Compound; Case; Theory; Remark; ΔEa vs Zr self-diffusion, vacancy hop (barrier difference − binding) [eV]
Nb substituting for Zr in amorphous Zr₄₁Si₁₁N₄₈; site-averaged; r2SCAN; "not checked against measurements; a learned potential made the glass; the electronic state varies in some hops; sites were chosen for an easy hop of the host's atom"; -0.03
V on Zr's site in amorphous Cu50Zr50; mean over sites; PBEsol on r²SCAN geometries; "the same calculation in r2SCAN missed its lab check; a learned potential made the glass; only 1 site gave a value; sites were chosen for an easy hop of the host's atom"; 0.81
Ge substituting for Zr in amorphous ZrB₂; site-averaged; r2SCAN; "not checked against measurements; a learned potential made the glass; some hops end in hardly any well; some hops differ from the host atom's; only 2 sites gave a value; sites were chosen for an easy hop of the host's atom"; -0.82
Ti substituting for Zr in amorphous Cu₅₀Zr₅₀; site-averaged; PBEsol on r²SCAN geometries; "the same calculation in r2SCAN missed its lab check; a learned potential made the glass; the electronic state varies in some hops; only 1 site gave a value; sites were chosen for an easy hop of the host's atom"; 0.46
Ta substituting for Zr in amorphous Ni₅₀Zr₅₀; site-averaged; RPBE on r²SCAN geometries; "the same calculation in r2SCAN missed its lab check; a learned potential made the glass; only 1 site gave a value; sites were chosen for an easy hop of the host's atom"; 0.57